amorphous SiO$_{2}$ with 4.1 Si-CH$_{3}$ groups/nm², C atom (in a molecule with no bond to the surface; bonded to 3 H and C; 1.5 Å above the adsorbate-free surface's top heavy atom) of intact adsorbed (3-aminopropyl)triethoxysilane, surface concentration Γ = 0.69 nm⁻² / PBEsol ΔSCF on r²SCAN+rVV10 geometries (remark: not checked against measurements; one small patch, and a learned potential made the glass) / core-level C 1s binding-energy shift (relative to C bonded to 3 H and C in gaseous APTES): -0.76 eV
fluorinated m-HfO$_{2}$(-111) at a coverage of 18.3 F atoms nm⁻², C atom (bonded to 2 H, C and S) of intact adsorbed BuSH, surface concentration Γ = 0.76 nm⁻² / PBEsol ΔSCF on r²SCAN+rVV10 geometries (remark: not checked against measurements; the surface is metastable, as it has a lower form; a bond of the surface opens) / core-level C 1s binding-energy shift (relative to C bonded to 2 H, C and S in gaseous BuSH): -0.10 eV